HSE06 on r²SCAN+rVV10 geometries run on isolated slab with 6 metal-atom layers built from bulk ferroelectric Pca21 Hf0.5Zr0.5O2 in the (011) orientation, polarization along the c axis, alternating Hf/Zr layers, per 37 Å² surface cell: 3 adsorbed H2O per side, 1 H⁺ moved from the positive to the negative side (remark: not checked against measurements; the bare film is only metastable) finished: total adsorption energy E_ads of H2O per cell, referenced to the clean film (negative = exothermic) = -8.461 eV
LDA on r²SCAN+rVV10 geometries run on a free-standing (001) film of 6 cation layers cut from polar orthorhombic (Pca21) ZrO2, polar axis c, with 2 × (F⁻ added on the positive face and O replaced by F on the negative face) per 27 Å² cell, faces named by its polarization as cut (remark: not checked against measurements; the film left that phase as it relaxed, and what it became depends on the search; rough, as the bare film leaves this phase) finished: ΔE per added surface charge pair vs. the bare slab (HF consumed, H2O released, ΔE < 0 is favorable) = -3.034 eV
one-shot HSE06 on r²SCAN+rVV10 orbitals and geometries run on isolated slab with 2 metal-atom layers built from bulk ferroelectric Pca21 HfO2 in the (001) orientation, polarization along c, H2O adsorbed on both sides, 2 per side per 26 Å² surface cell (remark: the same calculation in r2SCAN+rVV10 missed its lab check; includes the effect of the field from its faces' net charge; it may have no barrier to the lower form; rough, as the bare film leaves this phase; only metastable) finished: reaction energy per H2O taken up by the bare film (negative if exothermic) = -0.981 eV